Within r2SCAN, tetragonal ordered Cd0.25Zn0.75S in P-4m2 is found to have a min. optical phonon freq. at Γ (imag. as negative) of 55.61 1/cm, an average lattice thermal conductivity at 300 K of 12.71 W/(m K), an in-plane (⊥ c) lattice thermal conductivity at 300 K of 14.11 W/(m K) and a mean phonon thermal conductivity κ_ph at 300 K, excluding phonon-isotope scattering of 13.51 W/(m K).

rhombohedral AlGa4AsSb4 in R3m was studied in SevenNet-0 (machine-learned potential), where its min. optical phonon freq. at Γ (imag. as negative) equals 30.15 1/cm.

Within r2SCAN, rhombohedral AlGa2B2P5 in R3m is found to have a min. optical phonon freq. at Γ (imag. as negative) of 67.74 1/cm.

Within PBEsol, V6CoSe2 in P-62m is found to have a min. optical phonon freq. at Γ (imag. as negative) of -72.40 1/cm.

orthorhombic Ga2In2AsSb3 in Pmm2 was studied in r2SCAN, where its min. optical phonon freq. at Γ (imag. as negative) equals 41.47 1/cm.

Within PBEsol, LaAu2AgZn2 in P-3m1 is found to have a min. optical phonon freq. at Γ (imag. as negative) of 59.01 1/cm, a basal-plane ρ_e-ph at 300 K of 20.54 micro-ohm cm, a ρ_c (phonon-limited, 300 K) of 43.69 micro-ohm cm, an electron-phonon coupling parameter of 0.630 and a mean free path of electrons at 300 K of 5.722 nm.

Within SevenNet-l3i5 (machine-learned potential), cubic Ru3FeCo4 in Im-3m is found to have a min. optical phonon freq. at Γ (imag. as negative) of -96.73 1/cm.

Within r2SCAN, GeSi11 in P3m1 is found to have a min. optical phonon freq. at Γ (imag. as negative) of 64.00 1/cm, an average lattice thermal conductivity at 300 K of 73.63 W/(m K), an in-plane (⊥ c) lattice thermal conductivity at 300 K of 91.04 W/(m K) and a mean phonon thermal conductivity κ_ph at 300 K, excluding phonon-isotope scattering of 80.59 W/(m K).